{"formula": "α-cristobalite SiO2(101) surface with 4.9 single silanol groups per nm²", "case": "Sr atom (bonded to 10 C, and to 2 O of the surface) of intact adsorbed Sr(C5Me5)2, coverage 0.61 × 10¹⁴ cm⁻²", "xc": "PBEsol ΔSCF on r2SCAN+rVV10 geometries", "remark": "its lab check passed, but had no case like this; its calibration, in a metal, may not carry over; at best metastable, as a reacted form is lower", "Sr 3d5/2 binding energy (referenced to the vacuum level of the adsorbate-free surface, calibrated to one measured line) [eV]": 138.38}
{"formula": "ordered Hf0.5Zr0.5O2", "sg": "Pc, #7", "case": "complex of N on the O site and Si on the Hf site, polar orthorhombic phase, Hf and Zr in alternate (001) planes, charge 0, spin 1/2, on the O site with 2 Hf and 1 Zr at a mean 2.11 Å, about C1 symmetry, nucleus: O with 1 Si at 1.72 Å, 1 Hf at 2.18 Å and 1 Zr at 2.52 Å, 2.4 Å from the atom with the most spin", "xc": "r2SCAN on HSE06 geometries", "remark": "this charge is never the stable one", "¹⁷O C_Q [MHz]": -3.69, "net unpaired spin inside the atomic Voronoi polyhedron [electrons]": 0.081}
{"formula": "diffusion of the pair of substitutional Sn and a vacancy on Si sites along the (011) twin boundary in C54 TiSi2", "case": "a, b, c in order of increasing length", "xc": "r2SCAN", "remark": "not checked against measurements", "segregation energy referenced to the identical defect in bulk TiSi2 (negative values favor segregation) [eV]": -0.98}
{"formula": "hydroxylated monoclinic HfO2(001), with 7.6 bridging OH per nm²", "case": "O atom (bonded to H and C; donating an H bond to O) of intact adsorbed acetylacetone (enol), coverage 0.95 per nm²", "xc": "r2SCAN on r2SCAN+rVV10 geometries", "remark": "at best metastable, as a reacted form is lower", "ground-state partial charge on O from Bader analysis [e]": -1.27, "q_Bader(O) with the core hole (hole charge included) [e]": -0.75, "Bader electrons gained by the adsorbate upon core-hole creation (overestimates the charge transfer)": 0.15}
{"formula": "bare Mo(110)", "case": "reaction CoCp2 → Co(C5H5)* + C5H5* (dissociative adsorption), 1.12 nm² cell", "xc": "rev-vdW-DF2//r2SCAN+rVV10", "remark": "not checked against measurements", "E_rxn (product vs. separated reactants) [eV]": -4.89}
{"formula": "bixbyite In2O3", "case": "complex of Ga on the In site and W on the In site, ground-state configuration in each charge state", "xc": "HSE06", "remark": "not checked against measurements", "min. slope of formation energy vs. (001) biaxial tensile strain across orientational variants of the defect, q = +3, E_F = VBM [meV/%]": 61, "upper bound over defect orientations of the formation energy change per unit tensile biaxial strain in the (001) plane, charge +3, Fermi level at VBM [meV/%]": 88, "rate of change of the formation energy with uniaxial-stress tensile strain along [110], q = +3, Fermi energy at the valence band edge, lowest value over orientations [meV/%]": 14, "formation energy change per unit tensile strain under [110] uniaxial stress, highest value over orientations, q = +3, E_F at the valence band maximum [meV/%]": 33}
{"formula": "rutile TiO2", "sg": "P42/mnm", "case": "vanadium (V, which isn't a vacancy) on Ti's site, charge -1, spin 1, about D2h symmetry, nucleus: O with 2 Ti at 1.91 to 1.93 Å and 1 V at 2.00 Å, 2.0 Å from the atom with the most spin, mean of 2 alike", "xc": "HSE06", "spin-up minus spin-down p occupation in the atom's PAW sphere [electrons]": -0.010}
{"formula": "non-crystalline In–Ga–Zn oxide with [In]:[Ga]:[Zn] = 1:4:1", "case": "O atom (neighbours Ga at 1.84 Å (which has 4 O), Ga at 1.87 Å (5 O), In at 2.19 Å (5 O)), defect-free, melt-quenched sample 4, broadened by 1 eV, energy scale aligned to the experimental peak of ZnO", "xc": "r2SCAN with a full core hole", "remark": "such values missed their lab check; a learned potential made the glass", "O K-edge XANES onset energy at σ = 0.25 Mb [eV]": 532.36, "O K-edge XAS centroid (528–548 eV) [eV]": 538.95, "oxygen K-edge absorption peak energy (1st of 3 peaks) [eV]": 533.8, "O K-edge photoabsorption peak location (no. 2 of 3) [eV]": 537.8, "O K-edge absorption peak energy (3rd of 3 peaks) [eV]": 546.1}
{"formula": "Ru-Ti compound RuTi", "sg": "Pm-3m, #221", "case": "vacancy-assisted Li migration, on the Ti sublattice, in a pair with one Ti vacancy", "xc": "PBEsol on r2SCAN geometries", "remark": "not checked against measurements; an upper bound; activation energies built on it missed their lab check", "barrier to long-range 3D migration [eV]": 2.68, "highest transition-state energy among the impurity hops, referenced to the ground-state impurity–vacancy complex [eV]": 1.55}
{"formula": "Rh", "sg": "Fm-3m, #225", "case": "cleavage along a (111) plane decorated with H interstitials, 1 H per primitive in-plane unit cell (planar density 15.99 × 10¹⁴ cm⁻²), electrically neutral cell, fracture plane between layers originally 2.19 Å apart", "xc": "r2SCAN+rVV10 on r2SCAN geometries", "segregation energy per H atom from the bulk to the relaxed fracture surface (negative for an embrittler) [eV]": -0.79, "relative change in relaxed work of separation with respect to the pure crystal [%]": -38.0}
{"formula": "monoclinic ZrO2", "case": "Ir on the Zr site, net spin moment: 4 μB for charge +3, 3 μB for charge +2", "xc": "HISS", "remark": "the spin is unsure; the host also self-traps holes; such barriers missed their lab check, and real ones can be far lower", "classical activation energy for hole capture at charge +2, from the CC diagram [eV]": 0.06, "Marcus barrier height for hole trapping at the defect with charge +2 [eV]": 0.06}
{"formula": "SiH3 adsorbed on Ru(0001) precovered with 1.3 hfac per nm²", "case": "1.59 nm² cell, hfac: hexafluoroacetylacetonate", "xc": "optB88-vdW//rev-vdW-DF2", "remark": "the same calculation in rev-vdW-DF2 missed its lab check on clean surfaces", "ΔE_form (ref. SiH4(g) and H2(g)) [eV]": -2.41}